Computed values

With DFT (r2SCAN), we obtain for the arsenic vacancy with an added hydrogen atom near the interface of Al2O3 deposited on cation-terminated In0.5Ga0.5As(001) (7.9 Å inside In0.5Ga0.5As from interface 1, the cation-terminated top In0.5Ga0.5As (001) surface capped by Al2O3) (remark: one site in one model; not checked against measurements) a H dissociation energy to an interstitial site 7.3 Å into In0.5Ga0.5As, EF at EV of In0.5Ga0.5As (positive if bound) of 0.89 eV, an energy to release H into an interstitial site 7.3 Å into In0.5Ga0.5As, Fermi level mid-gap in In0.5Ga0.5As of 1.08 eV and a H trapping energy relative to the H interstitial 7.3 Å into In0.5Ga0.5As (positive = bound), EF = EC of In0.5Ga0.5As of 1.27 eV.